{"formula": "Ni/Si-terminated NiSi(010) with one Ni atom 5.0 Å below the surface replaced by Hf", "case": "indices refer to a cell with b < a < c", "xc": "rev-vdW-DF2", "height of Hf above the clean surface's top atoms [Å]": -4.82, "displacement of Hf from the lattice site [Å]": 0.33, "distance from Hf to the nearest Si [Å]": 2.54, "distance from Hf to the nearest Ni [Å]": 2.62, "Bader charge of Hf [e]": 1.23, "largest displacement of a host atom [Å]": 0.46}
{"formula": "amorphous Ga-Zn-O with Ga:Zn = 5:1", "case": "Ga atom (bonded to 4 O; 2.15 Å from the defect) at an O vacancy (charge 0; the missing O was bonded to 3 Ga; nearest metals Ga at 1.5 Å, Ga at 1.6 Å, Ga at 2.1 Å, Ga at 3.6 Å and Ga at 3.7 Å)", "xc": "r2SCAN", "remark": "not checked against measurements; a learned potential made the glass; with the core hole its sign may differ", "initial-state Ga 1s binding-energy shift (relative to its element's mean in the defect-free film) [eV]": 0.25, "initial-state Ga 1s binding-energy shift (relative to the same atom without the defect) [eV]": 0.37}
{"formula": "bilayer of a-Al2O3 on top of a-InGaZnO4", "case": "In atom (bonded to 5 O at 2.06 to 2.22 Å; 3.3 Å from the defect's centre; 1.3 Å into the amorphous InGaZnO4 from the interface) at an O vacancy with added S (charge +2; 0.7 Å into the amorphous InGaZnO4 from the interface) in a stack", "xc": "HSE06", "remark": "one small model of the interface; includes a wider rearrangement of the stack; atoms move off their sites", "intrinsic-atomic-orbital (IAO) charge of In (ground state) [e]": 1.24}
{"formula": "bare tetragonal W2N(001), of the β-Mo2N type", "case": "etch step *NH + HCl(g) → Cl (on 2 W) + *NH-H (HCl splitting its H-Cl bond; once the site has reacted with 1 HCl), 1.46 nm² cell", "xc": "rev-vdW-DF2//r²SCAN+rVV10", "remark": "not checked against measurements; a barrierless path may exist; a higher saddle may lie on the way; a lower path may exist; its electronic state is in doubt; the reference surface relaxed to a lower form; the saddle covers only a later part of the step; the surface is metastable, as it has a lower form", "activation barrier (from the start of the path) [eV]": 1.55, "transition-state energy (relative to the separated reactants) [eV]": -0.93}
{"formula": "F-43m ZnSe containing 3.4×10²⁰ cm⁻³ of As_Se defects (1.56% of Se sites)", "case": "regular array of uncharged dopant atoms, r2SCAN-optimized cell of the undoped host, site point group -43m", "xc": "r2SCAN", "remark": "not checked against measurements", "mean nearest-neighbor distance of As [Å]": 2.390, "displacement of As from the lattice site [Å]": 0.00, "mean nearest-neighbor distance of the replaced atom in the undoped host [Å]": 2.454}
{"formula": "β-Si3N4(0001) with surface densities of 6.0 nm⁻² for NH2 and 6.0 nm⁻² for NH", "case": "those unreacted N-H bonds that were held in place (16 per cell) around the step N-HfCl3* + NH3 → N-HfCl2(NH2)* + HCl (earlier: HfCl4 binds at N-H and loses Cl as HCl), in-plane cell area of 1.5 nm²", "xc": "finite-field PBEsol", "remark": "not checked against measurements; the product may have lower forms; each bond is taken as a local mode", "summed infrared intensity of their stretches (after the step, field normal to the surface) [km/mol]": 111}
{"formula": "amorphous Ga-Zn-O with Ga:Zn = 1:5", "case": "Zn atom (bonded to 4 O; 3.35 Å from the defect) at interstitial H (charge -1; as a hydroxyl; nearest metals Zn at 2.2 Å, Zn at 2.4 Å, Zn at 2.4 Å, Zn at 2.4 Å and Zn at 2.8 Å)", "xc": "HSE06 on r²SCAN geometries", "remark": "such values missed their lab check; a learned potential made the glass; it may ionize in a larger cell; metals trap two of the electrons, and in HSE06 such forms are almost never as stable as charge +1; includes a lasting rearrangement of the glass", "quadrupole coupling C_Q of ⁶⁷Zn [MHz]": 14.2}
{"formula": "reaction Co(iPr-dad)2* → Co(CH3CH(CH3)NCHCNCH(CH3)CH3)(iPr-dad)* + H* on Co/Si-terminated CoSi(100) precovered with 0.6 iPr-dad per nm²", "case": "1.56 nm² cell, iPr-dad: 1,4-diisopropyl-1,4-diazabutadiene", "xc": "harmonic transition-state theory on rev-vdW-DF2", "remark": "this method missed its lab check on clean surfaces' barriers; any barrier to entering the layer is left out; may be too fast, as any rise to the separated fragments isn't counted", "log10 of the reaction probability per collision from the gas (300 °C, if the layer doesn't block it)": 0.0}
{"formula": "a bilayer of PtSSe (S-Pt-Se from the bottom) on HfS2 with its upper layer shifted 5/6 of the cell's long diagonal from AbC CbA stacking", "case": "sites lettered from the bottom, anions in capitals, strained to a common lattice, AbC AcB is at 1/3", "xc": "r²SCAN+rVV10", "remark": "not checked against measurements", "energy relative to AbC AcB stacking [meV per unit cell]": 52.51, "interlayer spacing between the facing atomic planes [Å]": 3.372, "electrostatic potential step (vacuum above minus below) [mV]": 737.5}
{"formula": "wurtzite aluminum nitride", "sg": "P6_3mc", "case": "vacancy–boron defect pair (V(N)–B(Al)), charge +3, Cs symmetry, local vibrational mode: the highest of 2", "xc": "r2SCAN", "isotope shift of the harmonic wavenumber (¹⁰B in place of ¹¹B at the defect's B) [cm-1]": 28.7}
{"formula": "Hf at the Mo(110)/TiN(111) coincidence interface with Ti-terminated TiN", "case": "1 solute per 0.98 nm², 14:13 surface unit cell match, twist angle 0.8°, TiN strain 0.2% and -2.7%", "xc": "r2SCAN", "remark": "this method missed its lab check; an idealized interface, with no sites tried inside the TiN", "Rice-Wang change in the work of separation per solute atom (negative if embrittling) (solute on the Mo fracture surface) [eV]": -0.88, "change in the work of separation per area (solute on the Mo fracture surface) [J/m²]": -0.14}
{"formula": "SiO2 on a 4H-SiC(1-100) substrate", "case": "added C atom (bonded to 2 O at 1.26 to 1.27 Å and 1 Si at 1.90 Å; 1.1 Å into the amorphous SiO2 from the interface) at interstitial C (charge 0; 1.1 Å into the amorphous SiO2 from the interface) in a stack", "xc": "HSE06", "remark": "one small model of the interface", "intrinsic-atomic-orbital (IAO) charge of C (ground state) [e]": 0.32}
{"formula": "Ru(CO)5 adsorbed on Ru(0001) precovered with 10.1 H per nm²", "case": "1.59 nm² cell", "xc": "rev-vdW-DF2", "remark": "this method missed its lab check on clean surfaces; a ligand is bound by another atom than usual; an adsorbed state may be short-lived; it may split as it lands; the search may have missed a lower arrangement of the layer", "change in adsorption energy from the clean surface (positive if weaker) [eV]": 0.53}
{"formula": "HfZrO4 (HZO)", "sg": "Pc", "case": "oxygen–tantalum defect pair (O(i)–Ta(Hf)), polar orthorhombic phase, Hf and Zr in alternate (001) planes, charge -2, spin 1/2, about C1 symmetry, nucleus: O with 2 Zr at 2.01 to 2.17 Å and 1 Ta at 2.10 Å, 2.1 Å from the atom with the most spin", "xc": "HSE06", "principal ¹⁷O hyperfine value (smallest in size) [MHz]": 4.75, "principal ¹⁷O hyperfine value (middle in size) [MHz]": 6.66, "principal ¹⁷O hyperfine value (largest in size) [MHz]": -7.91, "core-polarization part of the isotropic ¹⁷O hyperfine coupling [MHz]": 1.81}
{"formula": "HfSSe (S/Hf/Se, bottom to top) atop monolayer ZrS2, AbC AcB stacking", "case": "stacking sequence read from the bottom up, capital letters denote anions, lattice-matched by strain", "xc": "HSE06-D3(BJ) on r²SCAN+rVV10 geometries", "remark": "not checked against measurements", "electrostatic potential step (vacuum above minus below) [mV]": -15.1}
{"formula": "TiSi2", "sg": "Cmcm", "case": "cleavage on the (011) plane, C49 structure, axes a < c < b, a corrugated cut whose sides interlock by 0.40 Å, with Si outermost on both sides", "xc": "r2SCAN", "remark": "this cut was chosen for its relaxed work, and a flat one may break fewer bonds", "traction (at a rigid opening of 1.4 Å) [GPa]": 8.66, "traction (at a rigid opening of 1.9 Å) [GPa]": 3.44, "traction (at a rigid opening of 2.6 Å) [GPa]": 1.60, "traction (at a rigid opening of 3.6 Å) [GPa]": 0.64}
{"formula": "the reaction CH3OH* + F* → CH3O* + HF* on Pt(111)", "xc": "rev-vdW-DF2", "remark": "this method missed its lab check; a lower minimum lies just before the saddle; the top lies below the separated reactants or products", "activation barrier from the separately adsorbed reactants [eV]": 0.00}
{"formula": "monoclinic (P21/c) ZrO2 with Sc on 12.5% of the cation sites and W on 6.25% of the cation sites", "case": "stress-free, one quasi-random Zr26Sc4W2O64 cell", "xc": "HSE06 on r²SCAN+rVV10 geometries", "remark": "not checked against measurements", "calculated band gap (counting any defect levels) [eV]": 3.85}
{"formula": "amorphous multicomponent oxide with In, Ga and Zn cations in a mole ratio of 5:1:6", "case": "O atom (bonded to 1 Ga and 3 Zn; 2.93 Å from the defect) at an O vacancy (charge +2; the missing O was bonded to 1 In, 1 Ga and 2 Zn; nearest metals Zn at 1.9 Å, Zn at 2.2 Å, Ga at 2.4 Å, In at 2.6 Å and Zn at 3.1 Å)", "xc": "r2SCAN", "remark": "not checked against measurements; a learned potential made the glass; without the cell's charged background, about 0.2 eV higher per unit of positive charge; with the core hole its sign may differ", "initial-state O 1s binding-energy shift (relative to its element's mean in the defect-free film) [eV]": 0.42, "initial-state O 1s binding-energy shift (relative to the same atom without the defect) [eV]": -0.16}
{"formula": "bixbyite indium sesquioxide", "sg": "Ia-3", "case": "gallium–gallium defect pair (Ga(In)–Ga(In)), charge +1, spin 1/2, on the In site with 6 O at a mean 2.18 Å and the In site with 6 O at a mean 2.19 Å, about C1 symmetry, nucleus: O with 4 In at 2.13 to 2.27 Å, 2.65 Å from the atom with the most spin", "xc": "PBEsol on HSE06 geometries", "isotropic ¹⁷O hyperfine coupling a [MHz]": -6.42, "axial ¹⁷O hyperfine coupling b (A∥ = a + 2b) [MHz]": -21.6, "quadrupole coupling eQVzz/h of ¹⁷O [MHz]": -1.51, "net spin on the atom (in its Voronoi cell) [electrons]": 0.134}
{"formula": "α-cristobalite SiO2(101) with 4.9 single Si-OH groups per nm²", "case": "reaction O-Cr(acac)2* + H2O → O-Cr(OH)(acac)* + Hacac (co-reactant's ligand exchange; following O-H* + Cr(acac)3 → O-Cr(acac)2* + Hacac; the grafted Cr is bonded to one O and one OH of the surface), A = 1.63 nm² per surface cell", "xc": "rev-vdW-DF2//r²SCAN+rVV10", "remark": "not checked against measurements", "adsorption energy before reaction (negative if bound) [eV]": -0.81, "reaction energy (from the separated reactants to the separated products) [eV]": 1.80, "reaction energy (from the separated reactants to the separated products, at the best site found) [eV]": 1.31, "reaction energy (from the separated reactants to the adsorbed products, before desorption) [eV]": 0.23, "desorption energy of the gaseous product [eV]": 1.57}
{"formula": "Pt/Ti(0001) (single adatom, 3% biaxial compression)", "xc": "RPBE", "remark": "not checked against measurements; probably depends on the cell's size; the clean slab's structure differs between functionals", "hopping diffusion barrier in the easiest direction [eV]": 0.234}
{"formula": "the gas-phase dissociative ionization e⁻ + InMe2(SMe) → InMe2 + SMe⁺ (rearranged) + 2 e⁻", "xc": "PBE0-D3(BJ)//ωB97X-D3(BJ)", "remark": "not checked against measurements", "thermochemical threshold energy at 0 K [eV]": 11.07}
{"formula": "amorphous multicomponent oxide with In, Ga and Zn cations in a mole ratio of 1:1:4", "case": "84 O atoms, pristine, quenched model 6", "xc": "r2SCAN", "remark": "not checked against measurements; a learned potential made the glass", "mean initial-state O 1s binding-energy shift (of the 10 bonded to 1 Ga and 2 Zn, relative to the mean of all) [eV]": -0.22, "mean initial-state O 1s binding-energy shift (of the 9 bonded to 1 Ga and 3 Zn, relative to the mean of all) [eV]": 0.20, "mean initial-state O 1s binding-energy shift (of the 11 bonded to 2 In and 2 Zn, relative to the mean of all) [eV]": -0.07, "mean initial-state O 1s binding-energy shift (of the 3 bonded to 1 In, 2 Ga and 1 Zn, relative to the mean of all) [eV]": 0.24, "mean initial-state O 1s binding-energy shift (of the 6 bonded to 1 In, 1 Ga and 1 Zn, relative to the mean of all) [eV]": -0.13, "mean initial-state O 1s binding-energy shift (of the 9 bonded to 1 In, 1 Ga and 2 Zn, relative to the mean of all) [eV]": 0.23}
{"formula": "hydroxylated hexagonal La2O3(0001), with 10.0 OH per nm²", "case": "band of the O-H stretch of OH bonded to three La (3 modes per cell) at the reacting site after the step O-H* + MoO2Cl2 → O-MoO2Cl* + HCl, 1.2 nm² cell", "xc": "PBEsol", "remark": "one of several forms of this termination; the product may have lower forms", "mean length of the stretching bonds [Å]": 0.973}
{"formula": "amorphous multicomponent oxide with In, Ga and Zn cations in a mole ratio of 3:2:1", "case": "In atom (bonded to 5 O; to 6 O without the defect; 2.58 Å from the defect) at an O vacancy with two H 2.1 and 4.1 Å away (charge +2; as one H on metal and a hydroxyl; the missing O was bonded to 1 In and 2 Ga; the metals nearest to the vacant site are Ga at 2.4 Å, In at 2.5 Å, Ga at 2.6 Å, In at 3.2 Å and In at 3.3 Å)", "xc": "HSE06 on r²SCAN geometries", "remark": "such values missed their lab check, which had only other elements; a learned potential made the glass", "quadrupole coupling C_Q of ¹¹⁵In [MHz]": -163}
{"formula": "dissociation of adsorbed CH3N into adsorbed CH2N and H on the Co/Si-terminated CoSi2(110) surface", "xc": "harmonic transition-state theory on optB88-vdW//rev-vdW-DF2", "remark": "the same calculation in rev-vdW-DF2 missed its lab check on barriers", "log10 of the forward rate constant in s⁻¹ (200 °C)": 0.1, "log10 of the forward rate constant in s⁻¹ (300 °C)": 2.2, "log10 of the forward rate constant in s⁻¹ (400 °C)": 3.6, "log10 of the backward rate constant in s⁻¹ (300 °C, per site at unit coverages)": 8.4}
{"formula": "the gas-phase dissociative ionization e⁻ + S(OiPr)2 → S(OiPr)⁺ + OiPr + 2 e⁻", "xc": "r²SCAN-D4//ωB97X-D3(BJ)", "remark": "not checked against measurements", "thermochemical threshold energy at 0 K [eV]": 10.81}
{"formula": "GaN(10-10), with one F on each top Ga and one H on each top N", "case": "C atom (in C3H9Si; bonded to 3 H and Si; one of 3 alike) of reacted SiMe3Cl (split into C3H9FSi (with F from the slab, with no bond to the surface) and Cl (on Ga)), adsorbed at a surface density of 1.01 × 10¹⁴ per cm²", "xc": "PBEsol ΔSCF on r²SCAN+rVV10 geometries", "remark": "its lab check passed, but had no case like this; other products may be lower", "core-level C 1s binding energy (from the vacuum level of the adsorbate-free surface, calibrated to one measured line) [eV]": 289.89}
{"formula": "HCO on Ir(111) in the presence of preadsorbed Cp (1.9 × 10¹⁴ cm⁻²)", "case": "in-plane cell area 1.61 nm²", "xc": "rev-vdW-DF2", "remark": "the layer has a lower arrangement that the search missed", "net Bader charge on the adsorbate [e]": -0.36, "work function change on adsorption [eV]": -0.04, "highest harmonic wavenumber of the adsorbate [cm-1]": 2836}
{"formula": "Cu (copper)", "sg": "Fm-3m", "case": "ordered substitutional alloy with Cr occupying 1/16 of the Cu sites, neutral Cu15Cr cell, space group Im-3m", "xc": "r2SCAN", "remark": "good to about 1 Å³", "volume change per Cr atom (from the pure host) [Å³]": 4.0}
{"formula": "gas-phase ligand exchange Co(acac)2 + SiH(CH3)3 → CoH(acac) + Si(CH3)3(OC(CH3)(CHC(CH3)(O)))", "case": "acac: acetylacetonate", "xc": "transition-state theory with Eckart tunneling on ωB97M-V//ωB97X-D3(BJ)", "remark": "not checked against measurements", "log10 of the reaction probability per collision (100 °C, high-pressure limit)": -18.1, "log10 of the reaction probability per collision (200 °C, high-pressure limit)": -15.6, "log10 of the reaction probability per collision (300 °C, high-pressure limit)": -13.9, "log10 of the reaction probability per collision (400 °C, high-pressure limit)": -12.7}